Computed values

Formula, Space group, Functional, Interband contribution to ε2 at 3 eV, Interband contribution to ε2 at 5 eV
Rb3Cd4F12, Im-3m, r²SCAN, 0.00, 0.00